First-principles data

Within PBEsol, the (100) surface of orthorhombic TiNiSi (space group Pnma) (9.1 Å film) is found to have a DOS within ~0.2 eV of E_F of 0.645 states/eV per atom.

Within r2SCAN, NbGe2(001) (space group I4/mmm) (17.0 Å thick) is found to have a DOS within ~0.2 eV of E_F of 0.296 states/eV per atom.

The (110) surface of Li2MgTl (space group Fm-3m) (4.7 Å film) was studied in PW91, where its DOS within ~0.2 eV of E_F equals 0.470 states/eV per atom.

Within PBE, bcc In(111) (6.4 Å thick) is found to have a DOS within ~0.2 eV of E_F of 0.505 states/eV per atom.